When the reaction O-H* + O-Si(OH)3* → (O)2Si(OH)2* + H2O (condensation; following O-H* + SiCl4 → O-SiCl3* + HCl and then O-SiCl3* + H2O → O-SiCl2(OH)* + HCl and then O-SiCl2(OH)* + H2O → O-SiCl(OH)2* + HCl and then O-SiCl(OH)2* + H2O → O-Si(OH)3* + HCl; the grafted Si is bonded to one O of the surface) on amorphous SiO2 surface with 4.1 OH groups per square nanometer (cell area 1.45 nm²) is calculated with r2SCAN+rVV10 (remark: one patch of a glass that a learned potential made), the newly formed Si–O bond distance in the final state is 1.67 angstrom and the newly formed H–O bond distance in the final state is 0.97 angstrom.